1. Ge7Si5 (space group R3): r2SCAN meta-GGA unit-cell edge length a 6.787 angstrom, length of lattice vector c 19.43 angstrom
2. ordered LiGa0.5Al0.5Te2 (space group I-4, tetragonal): DFT (PBE) unit-cell edge length a 6.410 angstrom, length of lattice vector c 11.95 angstrom
3. Sn3GeSe4 (space group Cm): rev-vdW-DF2 unit-cell edge length a 7.405 angstrom, unit-cell parameter b 7.361 angstrom, length of lattice vector c 8.090 angstrom, mass per unit volume 5.698 g/cm3, average nearest-neighbour interatomic distance 2.753 angstrom, β (conventional cell) 100.2 degrees
4. stannite-type copper cadmium tin selenide: r2SCAN meta-GGA unit-cell edge length a 5.859 angstrom, length of lattice vector c 11.46 angstrom; vs lab value: a = 5.832 Å (tetragonal)